PBEsol run on HgMoO4 (mercury(II) molybdate) (C2/c), +2.4% biaxial strain in the (100) plane, other dimensions held finished: total energy per atom referenced to zero strain = 6.226 meV/atom, mean in-plane stress (negative in compression) = 2.849 GPa
PBEsol run on Mg2Zn2CdS2Te3 (Cm) finished: bulk modulus B0 = 49 GPa
SevenNet-0 (machine-learned potential) run on PdAgNiSn2 (P3m1) finished: single-crystal elastic constant C11 = 106.8 GPa, single-crystal elastic constant C12 = 108.7 GPa, single-crystal elastic constant C13 = 81.77 GPa, single-crystal elastic constant C33 = 144.8 GPa, single-crystal elastic constant C44 = 5.88 GPa
HSE06 run on Al3PAsSb (C222) finished: formation energy from the elements = -0.5 eV atom⁻¹